an O vacancy near the interface of amorphous HfO2 on amorphous Al2O3, 4.1 Å into the amorphous Al2O3 from interface 1, at a site bonded to 3 Al by TASK (remark: one site in one model; shallow levels aren't counted; a nearby site is lower; a lower state of another sort isn't counted; a lower structure may be missing) → lowest-formation-energy charge state with the Fermi level at the valence band edge of amorphous HfO2 2 e, q(EF = E_CBM), a-HfO2 0.00 e
near-interfacial V_O defect with one H atom added, a-HfO2 on a-SiO2, distance from interface 1 into the amorphous SiO2: 0.8 Å by TASK (remark: one site in one model; shallow levels aren't counted; the passivant doesn't stay bonded at the defect; includes a wider rearrangement of the stack) → lowest-formation-energy charge state with the Fermi level at the valence band edge of amorphous HfO2 3 e, q(EF = E_CBM), a-HfO2 -1 e